compound, system, functional, remark, indium 3d core-level binding energy minus its mean value in the film without defects [eV]
a-InGaZnO4 (cooling rate 270 K/ps), "In atom (with a share of the trapped electrons; neighbours O at 2.08, 2.13 and 2.29 Å; nearest metal In at 3.08 Å; 1.74 Å from the defect) at an O vacancy (charge 0; the missing O was bonded to 2 In and 1 Ga; nearest metals In at 1.7 Å, In at 2.1 Å, Ga at 2.4 Å, Ga at 3.1 Å and Ga at 3.4 Å)", r2SCAN ΔSCF, not checked against measurements; a learned potential made the glass; the structure isn't a minimum in HSE06, -0.65